Calculated properties

Hf(HN(CH3)2)(N(CH3)2)2N adsorbed on Hf/N-terminated HfN(100) by rev-vdW-DF2 → shortest bond from adsorbate Hf to surface N 2.19 Å, shortest bond from adsorbate Hf to surface Hf 3.02 Å, shortest bond from adsorbate N to surface Hf 2.01 Å, longest Hf-N bond length within the adsorbate 2.41 Å, longest C-N bond length within the adsorbate 1.48 Å